DFT results

| crystal | symmetry | method | result |
|---|---|---|---|
| NbW4 | I4/m | r²SCAN+D3(BJ)-ATM+SOC | near-Fermi-level density of states (DOS, window half-width ≈ 0.2 eV) 0.365 states/eV per atom |
| TiVMoGa4 | I-4m2 | r²SCAN+SOC | near-Fermi-level density of states (DOS, window half-width ≈ 0.2 eV) 0.602 states/eV per atom |
| GaAl2C | P6_3/mmc | PBEsol | near-Fermi-level density of states (DOS, window half-width ≈ 0.2 eV) 0.218 states/eV per atom; modulus of rigidity (Hill average) 54.38 GPa; isotropic Young's modulus in the Voigt–Reuss–Hill (VRH) scheme 140.2 GPa; c11 256.5 GPa; c12 67.39 GPa; c13 32.36 GPa |
| Co2Cu3Al3 | Pmmm | LDA | near-Fermi-level density of states (DOS, window half-width ≈ 0.2 eV) 0.544 states/eV per atom; spin polarisation in the vicinity of the Fermi level -1.40 %; maximum atom-resolved spin moment 0.205 μ_B |
| MoSn2Se3Te3 | P3m1 | r²SCAN+rVV10 | near-Fermi-level density of states (DOS, window half-width ≈ 0.2 eV) 0.280 states/eV per atom |
| CrB2 | R-3m | optB88-vdW | near-Fermi-level density of states (DOS, window half-width ≈ 0.2 eV) 0.408 states/eV per atom |
| Ag2TiN2 | P-3m1 | r²SCAN | near-Fermi-level density of states (DOS, window half-width ≈ 0.2 eV) 0.231 states/eV per atom |
| Cr3Si-type V3Pt | - | TM | near-Fermi-level density of states (DOS, window half-width ≈ 0.2 eV) 1.424 states/eV per atom |